Relaxed structures from a DFT study of Ge on Al's site near the interface of amorphous Al2O3 on amorphous InGaZnO4

They can include metastable forms and reference structures, such as a clean host or a free molecule. Learned potentials proposed many of the starting structures, and made any amorphous part.

A periodic cell (Al51Ga20GeIn20O158Zn20, charge +1), relaxed in r2SCAN:
270
Lattice="11 0 0 0 11 0 0 0 25.6374" pbc="T T T"
O 7.603 9.479 0.186
O 0.294 9.924 0.232
Ga 8.346 3.758 0.323
In 2.582 3.948 0.486
Zn 7.019 0.301 0.749
Zn 3.569 0.538 0.695
O 5.783 7.263 0.764
Ga 5.709 5.236 1.106
O 8.981 5.338 1.116
In 3.543 7.527 1.114
O 1.377 7.734 1.138
In 9.464 9.075 1.076
O 5.83 3.208 1.182
O 3.87 5.425 1.229
In 10.965 6.134 1.189
O 3.09 2.21 1.643
O 9.112 2.662 1.613
O 3.355 9.794 1.59
O 0.416 0.956 1.74
Zn 0.018 2.884 1.658
Zn 1.474 9.689 1.855
O 0.968 4.467 2.17
O 5.819 0.276 2.34
O 8.768 10.622 2.388
O 9.641 7.541 2.547
Ga 5.786 2.105 2.596
O 6.385 5.527 2.869
Zn 8.45 5.816 2.99
Ga 10.345 0.304 3.078
O 4.288 7.67 3.099
Ga 2.827 2.022 3.442
Zn 8.854 2.874 3.521
O 0.372 9.726 3.485
In 4.265 9.859 3.503
O 1.054 6.706 3.69
O 7.173 2.064 3.808
O 4.584 2.664 3.907
Zn 4.996 4.679 4.026
Ga 1.332 4.862 3.981
Ga 10.739 7.97 3.984
O 2.874 0.336 4.106
In 7.374 10.916 4.147
O 9.363 4.544 4.267
Zn 2.872 7.099 4.31
In 6.029 7.307 4.313
O 1.593 2.989 4.351
O 6.034 9.369 4.434
O 10.08 1.45 4.479
O 3.198 5.164 4.565
O 7.927 6.868 5
Zn 1.587 10.184 5.037
O 2.952 8.831 5.127
Ga 5.676 2.403 5.543
O 6.177 4.198 5.546
O 8.772 10.054 5.468
Zn 0.102 2.955 5.673
O 10.651 8.114 5.778
O 6.544 0.864 5.933
O 0.844 4.912 5.897
In 8.289 4.961 5.987
O 5.027 6.808 6.123
In 2.769 4.05 6.409
In 9.755 0.544 6.502
O 4.099 2.319 6.598
In 8.665 8.232 6.61
O 0.817 10.745 6.726
Zn 0.28 6.53 6.761
O 9.674 2.64 7.003
In 3.863 8.29 6.954
Zn 2.697 0.924 7.134
O 1.458 2.529 7.184
O 4.115 10.391 7.32
Zn 5.639 5.394 7.394
O 9.397 6.289 7.394
O 1.736 7.679 7.611
In 6.329 10.814 7.682
O 7.41 4.438 7.812
O 7.01 8.796 7.784
Ga 0.796 9.29 7.9
O 3.986 4.507 8.036
O 8.412 0.408 8.149
In 8.064 2.554 8.523
O 6.051 1.877 8.635
Ga 4.385 2.711 8.569
O 10.092 9.028 8.598
In 0.23 3.05 8.821
Zn 8.523 5.516 9.044
O 3.304 1.165 9.126
O 4.178 8.319 9.06
Ga 3.852 10.212 9.236
O 5.91 6.111 9.274
O 1.928 9.757 9.351
O 10.928 1.095 9.495
O 9.426 3.807 9.647
Zn 2.237 7.592 9.587
In 6.295 8.145 9.663
O 5.682 10.389 9.808
O 1.691 3.893 10.009
In 9.331 10.939 10.014
Zn 1.617 0.51 10.12
Ga 9.975 7.899 10.127
O 8.303 7.072 10.226
Ga 4.683 5.282 10.35
O 4.531 3.414 10.387
O 0.471 6.911 10.365
Zn 6.087 1.27 10.554
O 8.039 1.523 10.581
O 3.19 6.403 10.769
Ga 2.874 2.999 11.199
O 9.754 9.367 11.291
In 1.201 5.322 11.6
O 2.165 1.393 11.694
In 9.173 2.852 11.734
O 3.387 9.367 11.806
O 5.431 5.927 12.02
Zn 7.523 6.286 11.974
Ga 4.222 7.51 11.968
O 5.897 8.483 11.955
O 5.205 1.223 12.236
O 10.952 3.671 12.255
O 8.114 4.543 12.396
Zn 5.003 10.326 12.389
O 2.835 4.228 12.538
O 10.104 1.055 12.734
Ga 0.922 1.267 13.029
Ga 9.8 8.944 13.096
O 8.307 7.753 13.214
Ga 2.291 9.125 13.305
Zn 4.35 4.892 13.432
O 0.55 8.279 13.4
O 3.259 7.369 13.502
O 0.6 5.61 13.643
Ga 5.926 2.039 13.68
O 7.783 2.185 13.748
Ga 6.695 8.44 13.763
O 1.525 10.753 13.893
O 5.872 3.842 14.022
Al 0.061 3.994 14.046
Al 7.749 4.064 14.055
O 6.253 10.194 14.059
O 0.977 2.506 14.338
Al 0.661 6.991 14.637
O 9.494 9.941 14.591
In 9.311 1.074 14.773
O 9.44 3.804 14.838
O 7.474 5.584 15.041
O 3.124 9.25 15.1
O 5.746 7.615 15.222
O 4.13 5.708 15.337
Al 3.651 7.522 15.318
O 5.322 1.454 15.372
O 10.22 7.246 15.601
Al 1.946 10.452 15.626
O 1.982 6.79 15.745
Al 6.19 10.935 15.661
O 3.076 3.409 15.828
Al 5.831 5.698 15.821
Al 8.661 6.497 16.038
Al 1.414 2.525 16.08
O 0.672 4.27 16.096
Al 2.457 5.059 16.078
Al 9.841 8.983 16.055
O 7.832 0.319 16.215
O 2.253 1 16.31
Al 4.604 2.77 16.404
O 8.199 8.248 16.364
O 0.481 9.674 16.37
O 10.539 1.875 16.48
Al 9.834 3.583 16.661
O 5.749 4.11 16.775
O 5.546 9.762 16.8
Al 6.522 8.223 16.928
O 8.083 2.822 17.236
O 8.942 5.158 17.198
O 3.971 7.676 17.292
O 6.651 6.395 17.373
Al 7.287 4.337 17.615
O 2.743 10.178 17.726
Al 7.909 1.165 17.764
Al 4.201 9.321 17.845
O 4.303 1.946 17.926
O 2.533 5.219 17.854
Al 2.646 1.062 18.142
O 1.549 2.582 18.067
Al 0.999 9.592 18.079
Al 2.744 6.884 18.328
O 10.329 3.523 18.501
O 6.494 0.555 18.649
Al 10.892 1.797 18.634
Al 1.168 4.311 18.633
O 1.387 7.959 18.577
O 10.197 9.101 18.558
O 6.747 8.508 18.717
O 0.869 0.208 18.844
O 9.325 0.826 18.76
O 0.137 5.755 18.916
Al 7.216 6.796 19.141
Al 9.47 5.053 19.205
O 7.471 4.746 19.333
O 8.952 6.84 19.334
Al 10.702 7.449 19.274
Al 5.123 1.534 19.466
O 4.567 9.362 19.642
Al 9.496 10.312 19.649
Al 6.394 9.993 19.768
O 3.349 0.911 19.898
O 3.482 6.744 19.939
O 1.906 4.243 20.345
O 5.973 6.405 20.368
O 0.452 1.923 20.458
O 5.983 2.823 20.467
O 8.001 10.177 20.497
Al 0.98 0.208 20.722
Al 4.86 7.78 20.729
Al 6.175 4.641 20.778
O 5.585 0.369 20.886
O 9.772 4.714 20.942
O 2.086 9.769 20.873
Al 3.772 10.497 20.941
O 0.101 7.493 21.011
Al 2.966 5.484 21.056
O 10.447 10.378 21.093
Al 1.314 3.006 21.474
O 6.202 8.787 21.496
O 4.401 4.613 21.687
Al 6.616 1.673 21.802
Al 0.061 5.787 21.796
Al 1.662 8.175 21.766
O 3.624 8.207 22.014
O 1.828 6.285 22.149
Al 7.608 9.63 22.117
O 8.274 2.351 22.253
O 7.198 4.851 22.316
Al 8.891 4.188 22.387
O 1.011 0.467 22.549
O 2.707 2.451 22.503
O 0.443 3.981 22.636
O 3.886 10.917 22.773
Al 4.158 3.358 22.916
Al 10.62 10.255 22.876
O 7.028 0.111 23.015
O 9.06 9.089 22.998
O 5.614 2.355 23.138
O 9.791 5.949 23.089
Al 2.484 0.849 23.314
O 0.758 8.845 23.284
Al 4.124 7.908 23.638
Al 6.594 5.721 23.724
Al 9.347 7.489 23.743
Al 5.384 10.897 23.729
O 5.088 6.501 23.762
Al 8.707 1.718 23.872
O 10.006 0.537 24.195
O 9.325 3.546 24.211
O 7.614 7.162 24.204
Al 0.115 3.944 24.332
O 5.373 9.143 24.259
O 4.086 3.477 24.684
O 2.842 8.075 24.789
O 2.168 0.541 24.978
Al 5.715 2.619 25.041
Al 1.052 8.407 25.025
O 6.727 4.625 25.137
O 7.517 1.954 25.196
O 1.004 5.166 25.214
O 10.269 7.672 25.242
Ge 6.566 8.214 25.199
O 5.22 0.801 25.251
O 0.605 2.588 25.348
Al 0.457 0.757 25.502

A periodic cell (Al51Ga20GeIn20O158Zn20, net moment 1 μB), relaxed in r2SCAN:
270
Lattice="11 0 0 0 11 0 0 0 25.6374" pbc="T T T"
O 7.612 9.485 0.161
O 0.304 9.922 0.199
Ga 8.343 3.761 0.31
In 2.577 3.947 0.48
Zn 3.58 0.541 0.702
O 5.775 7.258 0.743
Zn 7.098 0.32 0.799
Ga 5.704 5.229 1.096
O 8.978 5.341 1.097
In 3.537 7.529 1.114
O 1.371 7.735 1.13
In 9.471 9.074 1.06
O 5.817 3.206 1.165
O 3.865 5.426 1.211
In 10.963 6.132 1.196
O 3.086 2.213 1.643
O 9.106 2.663 1.598
O 3.346 9.795 1.584
O 0.405 0.951 1.717
Zn 0.013 2.884 1.652
Zn 1.463 9.695 1.845
O 0.972 4.464 2.159
O 5.809 0.282 2.333
O 8.734 10.654 2.327
O 9.626 7.546 2.535
Ga 5.76 2.113 2.588
O 6.379 5.524 2.851
Ga 10.316 0.311 3.049
Zn 8.437 5.824 2.976
O 4.274 7.672 3.095
Ga 2.809 2.031 3.443
Zn 8.843 2.888 3.51
O 0.342 9.733 3.464
In 4.241 9.864 3.506
O 1.032 6.709 3.672
O 7.156 2.083 3.791
O 4.565 2.676 3.903
Zn 4.983 4.694 4.017
Ga 1.315 4.866 3.978
Ga 10.719 7.975 3.979
O 2.85 0.344 4.104
In 7.342 10.93 4.132
O 9.371 4.558 4.245
O 1.568 2.996 4.344
Zn 2.851 7.105 4.305
In 6.017 7.313 4.311
O 10.063 1.462 4.446
O 6.009 9.377 4.442
O 3.184 5.173 4.562
O 7.922 6.87 4.983
Zn 1.556 10.193 5.03
O 2.924 8.838 5.12
O 8.759 10.054 5.419
Ga 5.664 2.424 5.534
O 6.168 4.216 5.535
Zn 0.098 2.976 5.677
O 10.647 8.134 5.775
O 6.525 0.879 5.919
O 0.839 4.933 5.9
In 8.294 4.963 5.974
O 5.015 6.822 6.124
In 2.764 4.088 6.429
In 9.739 0.556 6.45
O 4.09 2.348 6.602
In 8.642 8.238 6.578
O 0.805 10.768 6.729
Zn 0.27 6.549 6.767
In 3.847 8.306 6.947
O 9.662 2.655 6.979
Zn 2.681 0.947 7.128
O 1.453 2.555 7.19
O 4.099 10.413 7.318
Zn 5.644 5.413 7.382
O 9.386 6.308 7.39
O 1.724 7.699 7.622
In 6.313 10.827 7.669
O 7.4 4.446 7.8
O 7.009 8.819 7.782
Ga 0.79 9.314 7.904
O 8.405 0.42 8.106
O 3.995 4.53 8.058
In 8.059 2.558 8.494
O 6.047 1.879 8.629
Ga 4.386 2.723 8.566
O 10.092 9.055 8.632
In 0.227 3.068 8.828
Zn 8.507 5.529 9.029
O 3.289 1.192 9.138
O 4.17 8.339 9.059
Ga 3.84 10.236 9.231
O 5.925 6.13 9.273
O 1.922 9.784 9.362
O 10.905 1.142 9.578
O 9.404 3.811 9.632
Zn 2.246 7.623 9.591
In 6.295 8.165 9.658
O 5.661 10.404 9.822
In 9.324 10.899 9.949
O 1.719 3.9 9.999
Zn 1.603 0.53 10.147
Ga 9.983 7.901 10.146
O 8.313 7.072 10.239
Ga 4.692 5.288 10.329
O 4.556 3.417 10.391
O 0.493 6.933 10.388
Zn 6.087 1.28 10.551
O 8.041 1.487 10.573
O 3.202 6.414 10.767
Ga 2.893 2.996 11.186
O 9.771 9.375 11.311
In 1.256 5.346 11.584
O 2.177 1.404 11.726
In 9.172 2.832 11.684
O 3.384 9.366 11.83
O 5.441 5.929 12.013
Zn 7.527 6.264 11.96
Ga 4.23 7.513 11.975
O 5.897 8.491 11.969
O 5.222 1.227 12.249
O 10.943 3.707 12.159
O 8.134 4.523 12.404
Zn 5.018 10.33 12.371
O 2.855 4.229 12.526
O 10.134 1.128 12.804
Ga 0.957 1.297 13.083
Ga 9.804 8.919 13.1
O 8.311 7.73 13.222
Ga 2.292 9.127 13.321
Zn 4.364 4.894 13.423
O 0.562 8.263 13.423
O 3.267 7.356 13.511
Ga 5.937 2.04 13.695
O 0.642 5.578 13.673
O 7.792 2.191 13.807
Ga 6.702 8.435 13.762
Al 0.005 3.984 13.905
O 1.522 10.761 13.924
O 5.879 3.845 14.025
Al 7.764 4.059 14.064
O 6.27 10.191 14.065
O 1.005 2.609 14.35
O 9.497 9.918 14.593
Al 0.678 6.971 14.653
In 9.312 1.048 14.793
O 9.484 3.865 14.844
O 7.477 5.573 15.05
O 3.121 9.241 15.108
O 5.751 7.61 15.225
O 4.143 5.701 15.345
Al 3.665 7.516 15.322
O 5.328 1.447 15.384
O 10.231 7.226 15.61
Al 1.951 10.443 15.654
Al 6.2 10.927 15.665
Al 5.839 5.684 15.83
O 1.996 6.777 15.765
O 3.079 3.404 15.851
Al 8.672 6.475 16.041
Al 1.404 2.533 16.108
Al 2.497 5.059 16.114
Al 9.844 8.964 16.058
O 7.842 0.287 16.232
O 2.247 1.004 16.313
O 10.539 1.874 16.438
Al 4.605 2.755 16.417
O 0.712 4.267 16.385
O 8.207 8.225 16.37
O 0.478 9.664 16.383
Al 9.852 3.576 16.675
O 5.751 4.095 16.783
O 5.55 9.757 16.801
Al 6.524 8.212 16.928
O 8.082 2.799 17.22
O 8.933 5.139 17.207
O 3.984 7.681 17.295
O 6.643 6.386 17.379
Al 7.291 4.31 17.62
O 2.739 10.172 17.715
Al 7.918 1.149 17.771
Al 4.206 9.325 17.847
O 4.302 1.927 17.935
O 2.612 5.224 17.884
O 1.544 2.538 18.113
Al 0.994 9.578 18.092
Al 2.643 1.05 18.155
Al 2.766 6.892 18.339
O 10.293 3.484 18.528
Al 1.141 4.322 18.49
O 1.394 7.948 18.578
O 10.195 9.08 18.564
O 6.5 0.543 18.652
Al 10.899 1.791 18.706
O 6.756 8.501 18.716
O 9.335 0.811 18.765
O 0.864 0.184 18.87
O 0.113 5.749 18.854
Al 7.214 6.785 19.14
Al 9.468 5.035 19.209
O 7.467 4.725 19.335
O 8.946 6.823 19.349
Al 10.7 7.427 19.267
Al 5.124 1.513 19.473
O 4.573 9.353 19.639
Al 9.504 10.296 19.656
Al 6.401 9.979 19.772
O 3.352 0.884 19.904
O 3.486 6.76 19.954
O 1.864 4.264 20.303
O 5.972 6.393 20.362
O 0.444 1.895 20.5
O 5.984 2.805 20.462
O 8.008 10.174 20.5
Al 0.986 0.182 20.745
Al 4.867 7.771 20.736
Al 6.167 4.625 20.771
O 5.59 0.351 20.887
O 9.782 4.7 20.943
O 2.088 9.745 20.867
Al 2.954 5.468 21.023
O 0.116 7.458 20.997
Al 3.775 10.469 20.955
O 10.45 10.355 21.104
Al 1.32 3.027 21.445
O 6.217 8.775 21.485
O 4.39 4.591 21.652
Al 6.614 1.659 21.804
Al 0.079 5.764 21.799
Al 1.67 8.154 21.762
O 3.638 8.231 22.015
O 1.852 6.279 22.149
Al 7.611 9.624 22.12
O 8.272 2.341 22.243
O 7.194 4.843 22.304
Al 8.884 4.183 22.38
O 2.704 2.444 22.476
O 1.026 0.422 22.566
O 0.471 3.991 22.632
O 3.894 10.918 22.776
Al 4.153 3.353 22.903
Al 10.622 10.233 22.887
O 7.024 0.103 23.013
O 9.06 9.077 22.999
O 5.614 2.359 23.128
O 9.794 5.939 23.081
Al 2.493 0.854 23.314
O 0.753 8.812 23.273
Al 4.125 7.892 23.636
Al 6.59 5.715 23.713
O 5.074 6.474 23.718
Al 9.345 7.475 23.741
Al 5.386 10.884 23.744
Al 8.71 1.718 23.864
O 10.004 0.534 24.183
O 9.327 3.544 24.189
O 7.607 7.156 24.19
O 5.375 9.127 24.248
Al 0.116 3.951 24.324
O 4.075 3.469 24.669
O 2.842 8.064 24.781
O 2.181 0.562 24.98
Al 5.708 2.606 25.033
Al 1.052 8.391 25.017
O 6.725 4.621 25.122
O 5.22 0.801 25.248
O 7.52 1.955 25.186
O 1 5.173 25.207
O 10.269 7.663 25.234
Ge 6.575 8.217 25.198
O 0.597 2.591 25.334
Al 0.463 0.758 25.488

A periodic cell (Al51Ga20GeIn20O158Zn20, charge +1), relaxed in r2SCAN:
270
Lattice="11 0 0 0 11 0 0 0 25.6374" pbc="T T T"
O 7.568 9.41 0.237
O 0.25 9.9 0.221
Ga 8.307 3.739 0.334
In 2.552 3.9 0.494
Zn 6.906 0.242 0.651
Zn 3.548 0.515 0.655
O 5.704 7.174 0.66
In 3.512 7.5 1.037
Ga 5.662 5.211 1.093
O 8.957 5.32 1.12
In 9.427 9.044 1.093
O 5.779 3.191 1.169
O 3.819 5.386 1.237
In 10.947 6.11 1.226
O 1.318 7.747 1.177
O 3.328 9.749 1.51
O 3.062 2.167 1.636
O 9.084 2.642 1.618
Zn 10.985 2.847 1.682
O 0.402 0.918 1.752
Zn 1.45 9.681 1.851
O 0.939 4.425 2.194
O 5.776 0.243 2.297
O 8.77 10.575 2.43
Ga 5.759 2.07 2.567
O 9.621 7.512 2.562
O 6.356 5.514 2.854
Zn 8.424 5.793 2.989
O 4.271 7.653 3.043
Ga 10.338 0.269 3.098
Ga 2.812 1.99 3.434
In 4.257 9.828 3.428
Zn 8.822 2.848 3.523
O 0.375 9.703 3.503
O 1.03 6.674 3.692
O 7.143 2.022 3.783
O 4.568 2.633 3.893
Zn 4.981 4.646 4.008
Ga 1.326 4.834 3.989
Ga 10.732 7.954 3.985
O 2.865 0.289 4.055
In 7.357 10.88 4.12
O 9.337 4.517 4.267
Zn 2.858 7.084 4.252
In 5.998 7.282 4.291
O 1.611 2.963 4.383
O 6.01 9.344 4.404
O 10.078 1.442 4.48
O 3.192 5.154 4.558
O 7.898 6.846 4.99
Zn 1.604 10.163 5.04
O 2.954 8.798 5.105
Ga 5.664 2.373 5.519
O 6.167 4.166 5.528
O 8.753 10.032 5.46
Zn 0.093 2.943 5.681
O 10.636 8.097 5.78
O 6.539 0.838 5.915
O 0.834 4.893 5.902
In 8.264 4.946 5.979
O 5.03 6.797 6.123
In 2.765 4.026 6.396
In 9.742 0.527 6.475
O 4.093 2.294 6.593
In 8.641 8.208 6.583
O 0.812 10.736 6.72
Zn 0.269 6.516 6.756
In 3.852 8.279 6.933
O 9.666 2.619 7.002
Zn 2.679 0.919 7.151
O 1.449 2.519 7.2
O 4.096 10.385 7.312
Zn 5.627 5.389 7.392
O 9.38 6.278 7.389
O 1.725 7.676 7.61
In 6.321 10.798 7.662
O 7.389 4.429 7.807
O 7.006 8.786 7.778
Ga 0.793 9.287 7.899
O 3.981 4.494 8.018
O 8.406 0.396 8.126
In 8.059 2.542 8.501
O 6.052 1.86 8.622
Ga 4.391 2.708 8.556
O 10.092 9.036 8.611
In 0.23 3.043 8.838
Zn 8.504 5.51 9.036
O 4.171 8.315 9.045
O 3.307 1.165 9.145
Ga 3.847 10.209 9.224
O 5.911 6.107 9.282
O 1.925 9.761 9.354
O 10.934 1.101 9.544
O 9.405 3.794 9.633
Zn 2.247 7.6 9.578
In 6.287 8.142 9.655
O 5.68 10.375 9.794
O 1.717 3.889 9.999
In 9.338 10.907 9.964
Ga 9.979 7.891 10.128
Zn 1.622 0.5 10.162
O 8.306 7.069 10.225
O 4.556 3.416 10.374
Ga 4.698 5.282 10.376
O 0.484 6.917 10.365
Zn 6.093 1.248 10.533
O 8.047 1.484 10.574
O 3.201 6.418 10.777
Ga 2.902 2.991 11.183
O 9.768 9.368 11.288
In 1.257 5.341 11.577
O 2.174 1.407 11.727
In 9.148 2.84 11.71
O 3.386 9.387 11.824
O 5.437 5.94 12.036
Zn 7.525 6.293 11.973
Ga 4.225 7.525 11.985
O 5.897 8.496 11.963
O 5.229 1.229 12.225
O 10.924 3.726 12.16
O 8.124 4.551 12.402
Zn 5.01 10.338 12.396
O 2.872 4.235 12.512
O 10.138 1.13 12.788
Ga 0.958 1.308 13.088
Ga 9.812 8.935 13.083
O 8.311 7.759 13.211
Ga 2.297 9.159 13.326
O 0.57 8.284 13.397
Zn 4.355 4.903 13.46
O 3.265 7.388 13.521
Ga 5.954 2.048 13.664
O 0.668 5.589 13.663
O 7.81 2.219 13.766
Ga 6.705 8.458 13.766
Al 10.996 4.01 13.906
O 1.521 10.781 13.94
O 5.877 3.845 14.023
Al 7.75 4.094 14.066
O 6.266 10.213 14.062
O 0.984 2.627 14.348
Al 0.697 6.99 14.629
O 9.507 9.948 14.566
In 9.319 1.077 14.787
O 9.473 3.891 14.847
O 7.473 5.617 15.043
O 3.135 9.276 15.107
O 5.769 7.654 15.241
Al 3.669 7.555 15.335
O 5.336 1.476 15.352
O 4.156 5.746 15.355
O 10.233 7.25 15.556
Al 1.968 10.472 15.678
Al 6.195 10.957 15.665
O 3.089 3.452 15.822
O 1.997 6.813 15.767
Al 5.851 5.765 15.859
Al 8.682 6.511 16.03
Al 9.866 8.982 16.01
Al 1.414 2.578 16.098
Al 2.503 5.1 16.12
O 7.843 0.332 16.211
O 2.255 1.052 16.297
Al 4.637 2.818 16.364
O 0.713 4.304 16.373
O 8.24 8.265 16.383
O 0.476 9.687 16.398
O 10.539 1.908 16.46
Al 9.84 3.616 16.678
O 5.771 4.159 16.775
O 5.56 9.787 16.814
Al 6.562 8.265 16.96
O 8.081 2.838 17.238
O 8.933 5.19 17.206
O 3.988 7.713 17.303
O 6.665 6.449 17.405
Al 7.303 4.363 17.628
O 2.749 10.22 17.69
Al 7.928 1.175 17.765
O 4.352 1.986 17.877
O 2.604 5.249 17.897
Al 4.209 9.357 17.861
Al 2.681 1.12 18.124
O 1.555 2.588 18.1
Al 1.002 9.614 18.107
Al 2.787 6.916 18.356
O 10.295 3.527 18.519
Al 1.098 4.363 18.456
O 6.518 0.552 18.639
O 1.451 8.006 18.633
O 10.248 9.083 18.649
Al 10.895 1.814 18.651
O 6.798 8.556 18.742
O 9.341 0.807 18.756
O 0.094 5.808 18.781
O 0.879 0.229 18.863
Al 9.479 5.088 19.236
Al 7.247 6.845 19.201
O 7.497 4.805 19.338
Al 10.775 7.444 19.336
Al 5.186 1.585 19.417
O 8.988 6.884 19.483
O 4.555 9.391 19.66
Al 9.487 10.302 19.675
O 3.407 1.01 19.844
Al 6.399 10.009 19.798
O 3.503 6.733 19.961
O 1.712 4.345 20.343
O 6.101 2.823 20.406
O 5.99 6.45 20.416
O 0.393 1.935 20.467
O 8.004 10.212 20.549
Al 0.941 0.254 20.734
Al 6.206 4.647 20.757
Al 4.824 7.801 20.817
O 5.595 0.414 20.869
O 9.835 4.713 20.95
Al 3 5.381 20.948
O 2.15 9.919 20.86
Al 3.834 10.648 20.911
O 0.46 7.306 21.053
O 10.482 10.296 21.105
Al 1.261 3.025 21.46
O 4.428 4.487 21.495
O 6.152 8.853 21.505
Al 1.7 8.447 21.749
Al 6.625 1.702 21.806
Al 0.192 5.664 21.881
O 3.486 8.099 22.071
Al 7.568 9.651 22.16
O 8.301 2.344 22.254
O 7.23 4.847 22.295
Al 8.919 4.178 22.379
O 2.678 2.481 22.453
O 2.164 5.904 22.461
O 0.961 0.514 22.555
O 0.379 3.916 22.683
O 3.87 10.991 22.731
Al 4.138 3.389 22.878
Al 10.581 10.278 22.909
O 6.99 0.143 23.027
O 9.031 9.072 23.01
O 5.635 2.462 23.105
O 9.846 5.959 23.084
Al 2.457 0.886 23.3
O 0.761 8.902 23.279
Al 3.384 6.91 23.388
O 4.907 6.165 23.63
Al 6.528 5.656 23.698
Al 9.261 7.45 23.747
Al 5.329 10.811 23.726
Al 8.669 1.714 23.885
O 7.503 7.133 24.138
O 9.965 0.527 24.207
O 9.289 3.543 24.239
O 5.345 9.167 24.306
Al 0.07 3.905 24.385
O 4.018 3.437 24.657
O 2.649 7.718 24.734
O 2.134 0.523 24.955
Al 5.684 2.629 25.006
Al 0.967 8.357 25.031
O 6.694 4.585 25.128
O 5.175 0.82 25.199
O 7.481 1.939 25.202
O 0.963 5.131 25.245
O 10.213 7.647 25.23
Ge 6.474 8.221 25.159
O 0.575 2.553 25.377
Al 0.432 0.727 25.512
